Formula  Case  Theory  Remark  Energy barrier from the adsorbed reactants to the transition state [eV]  ΔE‡ measured from the separated reactants [eV]  Energy barrier for the back reaction from the adsorbed product complex [eV]
α-cristobalite SiO2(101) surface with 4.9 single silanols/nm²  etch step (*CH2)(*O)2SiF + HF(g) + HF(g) → (*CH2)(*O)SiF2 + *OH + HF(g) (HF breaking the Si-O back bond, with a second HF as the proton's relay; CH2 in place of one of the site's O neighbours), 1.63 nm² cell  rev-vdW-DF2//r2SCAN+rVV10  r2SCAN+rVV10 missed its lab check on barriers; a higher saddle may lie on the way  1.66  0.37  0.69